Simulation summary

Within r²SCAN, Mg<sub>4</sub>CdS<sub>5</sub> in I-4m2, tetragonal is found to have a shear modulus of 20.2 GPa, a Young's modulus of 54.5 GPa, a Poisson ratio of 0.35, a density of 2.65 g/cm³, a hydrostatic bulk modulus of 59.9 GPa and a universal anisotropy index of 1.4.
Within r²SCAN, Ir<sub>4</sub>ZnAl<sub>3</sub> in R-3m, rhombohedral is found to have a formation energy of -0.89 eV/atom.